We ran PBEsol on the RuAl(110)-supported Pt_4 cluster (bare support) (lowest flat-lying form) and found that its shortest Pt-Pt distance within the cluster is 2.61 Å, its shortest distance to a surface Al atom is 2.40 Å, its net Bader charge on the cluster is -3.38 e, its net Hirshfeld spin moment on the cluster is 0.0 μB and its adhesion energy against the free cluster frozen in this shape (positive if bound) is 15.40 eV.